Calculated properties

InGaZnO4 (amorphous, quench rate = 3 K/ps), O atom (bonded to 3 In and 1 Zn at 1.97 to 2.29 Å), non-defective cell, melt-quench realization 1; LAK on r²SCAN geometries (remark: such values missed their lab check; a learned potential made the glass); ¹⁷O NMR quadrupolar coupling parameter C_Q: 1.49 MHz